Compound; Symmetry; Method; Remark; Result
ordered W0.75Mo0.25S2; Pmm2, orthorhombic; PBE+D3(BJ); -; volume 17 Å³ per atom
ScTiLa2O6; P4/mmm, tetragonal; DFT-r2SCAN; doubtful: it includes the strain energy of another functional's geometry; formation energy -3.6 eV per atom
Tl2Cs3Cl5; P4/mmm, tetragonal; DFT (LDA); doubtful; hole mass (harmonic mean over directions) 1.978 m_e
ZrTiPtSe6; R3; rev-vdW-DF2; doubtful: the gap is so narrow that the bands may be inverted; mean electron effective mass 1.02 electron masses